Calculated properties

SiCl3 (R-3) (at 0.5 GPa) was studied in HSEsol, where its calculated electronic band gap equals 6.22 eV.
Co2Pd3Fe (Pmm2) (-1.5% uniaxial strain along [001], other dimensions held) was studied in AM05, where its calculated electronic band gap equals 0.00 eV.
L12 TiAl$_3$ (Pm-3m, no. 221) (-1.5% biaxial strain in the (001) plane) was studied in hybrid DFT (HSE06), where its calculated electronic band gap equals 0.00 eV. As measured, unstrained TiAl3 (phase not stated) has a band gap of 0 eV (metallic, no gap).
Ti$_2$W$_3$Ni (C2, no. 5) (at 2 GPa) was studied in hybrid DFT (HSE06), where its calculated electronic band gap equals 0.00 eV.
Within DSH, HfZr$_2$TiO$_8$ (C222, no. 21) (+3% biaxial strain in the (010) plane) is found to have a calculated electronic band gap of 5.47 eV.
Au$_5$Zn$_4$Ge (P4/mmm, no. 123) (at 8 GPa) was studied in HISS, where its calculated electronic band gap equals 0.00 eV.
CsNaI$_2$O$_6$ (Pm, no. 6) was studied in hybrid DFT (HSE06), where its calculated electronic band gap equals 4.34 eV.
Within hybrid DFT (HSE06), MgNi$_2$O$_3$ (C2/m, no. 12) is found to have a calculated electronic band gap of 3.81 eV.